Computed values

Compound, Space group, Method, Remark, Result
Mn6OF11, Amm2, r²SCAN+U, -, minimum Mn–O interatomic distance 1.97 Å; minimum Mn–F interatomic distance 2.07 Å
AuNi4Sc5, No. 123, r²SCAN, -, plasma energy 5.91 eV; rms Fermi velocity ⟨v_F²⟩^(1/2) 5.56 ×10⁵ m/s; λ × ρ_0 8.12 ×10⁻¹⁶ Ω m²; smallest principal plasma frequency 5.60 eV; largest principal value of ω_p 6.06 eV; best-axis ρλ 7.96 ×10⁻¹⁶ Ω m²
Cu6TiZn, No. 12, r²SCAN, -, plasma energy 3.98 eV; rms Fermi velocity ⟨v_F²⟩^(1/2) 4.64 ×10⁵ m/s; λ × ρ_0 15.6 ×10⁻¹⁶ Ω m²; smallest principal plasma frequency 2.86 eV; largest principal value of ω_p 4.93 eV; best-axis ρλ 9.77 ×10⁻¹⁶ Ω m²
In3Ni12Ta, No. 123, r²SCAN, -, net spin moment 0.11 μ_B/atom
Sc4SnN2S, P-6m2, r²SCAN, -, enthalpy of formation -1.76 eV atom⁻¹
Ca2Rh3Sb, No. 166, r²SCAN, -, volume 19.0 Å^3/atom
LiBaUSe3, P21/m, r²SCAN+rVV10, -, enthalpy of formation -1.82 eV atom⁻¹
Cs3Sn2I2Br5, I4/mmm, r²SCAN+rVV10, -, number of electrons in occupied 5p states per Cs atom 6.0; occupied Cs 5p band center relative to the valence band maximum -8.99 eV; number of electrons in occupied 5s states per Sn atom 1.9; occupied Sn 5s band center relative to the valence band maximum -6.12 eV; number of electrons in occupied 5p states per Sn atom 1.6; number of electrons in occupied 5p states per I atom 5.6
K2CeSc2S6, C2/m, r²SCAN+rVV10 shifted to the HSE06 gap, -, index of refraction at 589 nm for light polarized perpendicular to the ab-plane 2.19; index of refraction along a at a wavelength of 589 nm 2.53; b-axis refractive index at 589 nm 2.53
Ir2RhSn4, No. 166, r²SCAN, -, Rh 4d contribution to N(E_F) in states per eV per Rh atom 0.43; Ir 5d contribution to N(E_F) in states per eV per Ir atom 0.38; Sn 5s contribution to N(E_F) in states per eV per Sn atom 0.049; Sn 5p contribution to N(E_F) in states per eV per Sn atom 0.24
NiO18V11, No. 1, r²SCAN+U, -, ρ × λ (worst axis) 93.6 ×10⁻¹⁶ Ω m²; degree of transport spin polarisation 100 %
BiCu2O2PrS2, No. 99, r²SCAN, -, average Bader charge of Pr 2.10 e; average Bader charge of Bi 1.85 e; average Bader charge of Cu 0.45 e; average Bader charge of O -1.31 e; average Bader charge of S -1.11 e
Mg3HfPd4, I4/mmm, r²SCAN, -, "L* (CIELAB colour) 77; CIELAB a* 3; CIELAB b* (+ yellow, − blue) 10; C* (CIELAB color) 10"
HfNi2Zn, No. 225, r²SCAN, "metallic, and in good metals electrons carry most of the heat", Pugh's ratio B/G 3.25; longitudinal sound velocity 4.65 km s⁻¹; shear sound velocity 2.17 km s⁻¹; average sound velocity 2.45 km s⁻¹; T_D 306 K; minimum lattice thermal conductivity κ_min 0.88 W/m-K
O6SbSnV, No. 102, HSE06, -, largest unsigned sphere-projected magnetic moment among vanadium sites 1.54 Bohr magnetons
CuMgNi4, No. 216, r²SCAN, -, net spin moment 0.26 μ_B/atom
N8Sr3Th3U, No. 166, HSE06, -, theoretical smallest direct gap 2.34 eV; theoretical fundamental gap including spin–orbit effects 1.96 eV; theoretical direct band gap with SOC 1.96 eV
Lu5Si3, No. 193, r²SCAN, -, real permittivity ε′ at 633 nm 5.7; absorptive part ε_2 of the complex permittivity for 633 nm light 22
KMnO4Rb2, No. 44, r²SCAN+U, -, mean Rb Bader volume 27.7 Å3; mean K Bader volume 21.9 Å3; mean Mn Bader volume 7.9 Å3; mean O Bader volume 18.7 Å3
As4Ca2GeNa4, No. 9, r²SCAN+rVV10, -, Ge-site V_zz -2.41 ×10²¹ V/m²; asymmetry parameter of the electric field gradient at Ge 0.80; absolute value of eQV_zz/h at the germanium nucleus 11.4 MHz; max. NQR freq. (Ge) 1.80 MHz
Au6Ni, No. 12, r²SCAN, -, ρ × λ (worst axis) 17.4 ×10⁻¹⁶ Ω m²
Hf2InTi3, No. 26, r²SCAN, -, largest local spin moment inside an integration sphere 0.84 Bohr magnetons; energy difference E_non-AM − E_AM between the most stable non-altermagnetic and altermagnetic orders -2.6 meV per magnetic atom
C7H5BF2O3, No. 14, r²SCAN+rVV10, -, average Bader charge of C 0.22 e; average Bader charge of H 0.32 e; average Bader charge of B 2.31 e; average Bader charge of O -1.36 e; average Bader charge of F -0.68 e
Ag3Au2Ca2, No. 12, r²SCAN, -, mean Ca Bader volume 14.0 Å3; mean Ag Bader volume 22.3 Å3; mean Au Bader volume 28.8 Å3